DFT results

MgNb2 in I4/mmm was studied in PET-OMAD-S (machine-learned potential), where its stiffness matrix element C44 equals 45.52 GPa, its Poisson's ratio (Voigt–Reuss–Hill average) equals 0.346, its aggregate compressional wave velocity VP equals 4.546 km/s, its transverse wave speed cT in a polycrystalline solid equals 2.208 km/s and its Debye temperature derived from elastic moduli equals 277.6 K.
Within HSE06, TaV3Co4Ge4 in Cm (remark: doubtful: it includes the strain energy of another functional's geometry) is found to have an energy difference ΔE with respect to the Pm ordered configuration of 3.930 meV atom⁻¹.